Computed values

crystal	symmetry	method	enthalpy of mixing ΔH_mix from the Cmmm end members Mg2PtPd3 and Mg2PtAg3 [meV/atom]
Mg2PtAg2Pd	Pm	MACE-MPA-0 (machine-learned potential)	-9.319